First-principles data

hexagonal ruthenium metal (P6₃/mmc), C adatom on the (0001) surface, (01-19) vicinal slab, no reconstruction, alternating A/B steps, avg. terrace width 10.5 Å, coverage: 1 C per 8.1 Å of step, site: B step (close-packed, triangular microfacet), C-Ru bonds: 1 edge + 1 terrace + 2 foot / DFT-PBEsol / height above the unrelaxed step edge -0.77 Å / offset from the unrelaxed step edge towards the lower terrace 1.69 Å / shortest C-Ru distance 1.94 Å
an isolated pair of neutral P and Tl atoms, lowest electronic state found, relative to the separate atoms / scalar-relativistic LDA (remark: not checked against measurements; lacks spin-orbit coupling, which matters here) / interaction energy (1 Å apart) 136.7 eV / interaction energy (1.1 Å apart) 86.58 eV / interaction energy (1.2 Å apart) 55.43 eV / interaction energy (1.3 Å apart) 35.46 eV / interaction energy (1.4 Å apart) 22.33 eV / interaction energy (1.5 Å apart) 13.60 eV
hexagonal niobium triiodide (P6₃/mcm) / RPBE//rev-vdW-DF2 (remark: has imaginary modes; open d shells are described poorly without a U; only collinear orders in a small cell were searched) / net magnetic moment per formula unit 0.00 μB / largest atomic moment 1.06 μB
[NbOCl₂(OH)₂(H₂O)]⁻ dissolved in water, geometry: distorted octahedral, multiplicity: 1 / B3LYP-D4/C-PCM with no outer waters / O-H bond length of the most positive H 0.971 Å / zero-point energy 143.2 kJ/mol / coordination number of Nb 6
gas-phase dissociation IrCp(cod) → IrCp + cod, cod: 1,5-cyclooctadiene / PBE0-D3(BJ)//ωB97X-D3(BJ) (remark: not checked against measurements) / bond dissociation energy at 0 K 5.32 eV
non-polar orthorhombic (Pbcn) HfO2 with Mn on 6.25% of the cation sites and compensating vacancies on 3.12% of the O sites, stress-free, one quasi-random Hf30Mn2O62 cell / DFT-PBEsol (remark: not checked against measurements) / energy relative to the polar Pca21 phase 88.4 meV per formula unit
a-InGaO (In:Ga = 1:1), O atom (bonded to 2 In and 1 Ga; to 2 In and 2 Ga without the defect; 3.36 Å from the defect) at interstitial H (charge -1; as a hydroxyl; nearest metals Ga at 2.4 Å, Ga at 2.5 Å, Ga at 2.5 Å, Ga at 2.8 Å and In at 2.9 Å) / DFT (r2SCAN) (remark: not checked against measurements; a learned potential made the glass; it may ionize in a larger cell; metals trap two of the electrons, and in HSE06 such forms are almost never as stable as charge +1; includes a lasting rearrangement of the glass; without the cell's charged background, about 0.2 eV higher per unit of positive charge; with the core hole its sign may differ) / initial-state O 1s binding-energy shift (relative to its element's mean in the defect-free film) -0.66 eV / initial-state O 1s binding-energy shift (relative to the same atom without the defect) -0.80 eV
bare copper(100), butanethiol adsorbed, simulation cell cross-section 1.01 nm² / r2SCAN+rVV10 / molecular adsorption energy (negative if bound) -1.25 eV